DFT results

| crystal | symmetry | system | experiment | method | remark | result |
|---|---|---|---|---|---|---|
| NiPdCo4 | P3m1 | - | - | PET-OMat-S (machine-learned potential) | - | K0 180 GPa |
| Rh5PdSe8 | F222 | I substituting for Se (next to 1 Pd and 3 Rh), 1 in 16 | - | OFR2 | doubtful: it includes the strain energy of another functional's geometry | energy of substitution 0.6 eV |
| Ba2Se3 | I4_1md | As substituting for Se (5-fold site), 1 of 18 replaced | - | GGA-PBEsol | doubtful: it relaxed to a cell whose proportions differ from the given one's by over 8% | energy of substitution 1.6 eV |
| cubic SnBaO3 | Pm-3m | - | band gap 3.0 eV (cubic perovskite, indirect, approximate) | WC | - | calculated E_gap 0.3 eV |